Computed values

Ir₃Co₄ [R3m, #160], +2% axial strain along [11̄00] at fixed cross-section | HSEsol | density of states within about 0.2 eV of the Fermi energy: 0.423 states/eV per atom | near-E_F spin polarization: -14.69 % | highest spin magnetic moment among all atomic sites: 2.211 μ_B
Ru₇Co [Fm3̄m, #225] | PBEsol+DMFT | largest paramagnetic-state d-shell local moment at long times: 0.239 μ_B | largest unscreened (instantaneous) d-shell local moment: 1.587 μ_B | quasiparticle mass enhancement factor m*/m_b: 1.271
ordered SrZn₁.₅Cd₂.₅ [P4̄m2, #115] | BEEF-vdW | density of states within about 0.2 eV of the Fermi energy: 0.610 states/eV per atom
Pb3ZrTiRuO9 [Amm2] | r²SCAN | a-axis length: 4.024 Å | lattice parameter b: 5.687 Å | lattice parameter c: 17.27 Å | volumetric mass density: 8.454 g/cm^3 | mean distance to the closest neighbouring atom: 2.056 Å | shortest Zr–X distance (X in the first shell): 2.025 Å
CoPt2In3 [P-3m1] | PET-OMat-S (machine-learned potential) (remark: doubtful: the cell is unstable against strain in DFT) | C44: 13.36 GPa | ν_VRH: 0.440 | polycrystalline longitudinal sound velocity: 3.236 km/s | polycrystalline shear wave velocity: 1.056 km/s | elastic Debye temperature θ_D: 137.4 K
NiCu [Pm3̄m, #221] | HSE06 | calculated band gap: 0.00 eV
GeSi₈C [R3m, #160], -4.5% [112̄0] uniaxial strain | SevenNet-l3i5 (machine-learned potential) | volume per atom: 18.4 Å³/atom
CuBC4N4 [P-43m], +2% biaxial strain in the (110) plane | PET-OMat-S (machine-learned potential) | ΔE vs. the undeformed cell: 1.960 meV per atom | mean biaxial stress (tension positive): 1.151 GPa
MnPd [P4/mmm, #123], +3% (001) biaxial strain, out-of-plane dimension fixed | r²SCAN (remark: not the ground state) | calculated band gap: 0.00 eV
B2 CoGa [Pm3̄m, #221], +1.5% (111) biaxial strain | r²SCAN | density of states within about 0.2 eV of the Fermi energy: 0.644 states/eV per atom | Fermi-surface average of v_F: 2.564 10⁵ m/s | ΔE vs. the undeformed cell: 6.275 meV per atom | mean biaxial stress (tension positive): 5.712 GPa
W2Sn3S2Se8 [P3m1] | r2SCAN+rVV10 | volumetric mass density: 6.693 g/cm^3 | mean distance to the closest neighbouring atom: 2.606 Å | a-axis length: 3.635 Å | lattice parameter c: 30.77 Å | avg. NN distance at the W site (6 neighbors): 2.563 Å
C₆H₁₀S₂ [P2₁/c, #14], +0.75% (001) biaxial strain | HSE06+D3 | a-axis length: 5.294 Å | lattice parameter b: 13.95 Å | lattice parameter c: 11.44 Å | volumetric mass density: 1.237 g/cm^3 | mean distance to the closest neighbouring atom: 1.169 Å | shortest C–X distance (X in the first shell): 1.082 Å
Ru₃GaGe₂ [P6₃/mmc, #194] | HSEsol (remark: doubtful: it includes the strain energy of another functional's geometry) | ΔE relative to the P6/mmm ordered structure (60% unlike pairs): 106.6 meV per atom
CaSc₂O₄ [Pnma, #62], at 20 GPa | HSE06 | calculated lowest direct band-gap energy E_dir: 5.146 eV
C₂₂Br₁₄ [C2/m, #12] | r2SCAN+D3(BJ) | hole effective mass (harmonic mean over directions): 2.071 m0
TaW3 [Immm] | LDA (remark: doubtful: it includes the strain energy of another functional's geometry) | E_f: -0.07 eV per atom